[r2SCAN+U shifted to the HSE06 gap] TlFe(PO4)2 in I-4m2: n⊥c (λ = 589 nm) = 1.98, index of refraction along c at a wavelength of 589 nm = 2.11